DFT results

MnBAs2O8 in C2 / hybrid DFT (HSE06) / cell volume per atom 13.1 Å^3/atom
CoCaSrN2 in C2/m, (31-2)-oriented surface / DFT (r2SCAN) / specific surface energy 0.83 J/m²
In5AlO4 in R-3m / DFT (r2SCAN) / net spin moment 0.00 μ_B/atom
TiMn2O6 in Pnc2 / r2SCAN+U / theoretical density 4.91 g/cm^3 / energy relative to competing phases 23 meV/atom
Sn2HfO6 in Pbcn / r2SCAN+rVV10 / E_form -2.56 eV/atom
K3NaSeSCO3 in P3 / DFT (r2SCAN) / theoretical density 2.32 g/cm^3 / energy relative to competing phases 46 meV/atom / atomisation energy per atom 4.07 eV/atom
zinc-blende GaAs in F-43m / an optimally tuned hybrid (PBE-based) / optimally tuned short-range exact-exchange fraction 25.3 % / spread of the Wannier function used for tuning 3.67 Å²
Ru2B3 in P63/mmc / the RPA on formation and cohesion (on r2SCAN's orbitals) / RPA formation energy -0.31 eV/atom / RPA cohesive energy 6.29 eV/atom
ReBr2Cl2 in Fdd2 / r2SCAN+rVV10 / E_form -0.60 eV/atom
Ni6LaSi4 in P-6m2 / DFT (r2SCAN) / theoretical density 7.01 g/cm^3 / energy relative to competing phases 49 meV/atom / atomisation energy per atom 5.20 eV/atom / density of states at the Fermi level 0.54 per eV per atom
α-Bi2O3 in P21/c / DFT (r2SCAN) / calculated smallest direct gap 2.94 eV; vs experimental value: Bi2O3 (β, tetragonal, P-421c): band gap = 2.58 eV
Ba3Mn3O7 in Cc / hybrid DFT (HSE06) / calculated bandgap 2.38 eV
Be2IrTi in Fm-3m / DFT (r2SCAN) / cell volume per atom 11.3 Å^3/atom
Ba10Ni5O17 in Immm / DFT (r2SCAN) / rigidity modulus 43 GPa / Young modulus 110 GPa
GaCuTi6 in I4/mmm / DFT (r2SCAN) / net spin moment 0.00 μ_B/atom
Re2FeMn2F15 in Cc / r2SCAN+U with spin-orbit coupling / angle of spin canting 2.66 deg / weak moment m_WFM per magnetic atom 0.171 Bohr magnetons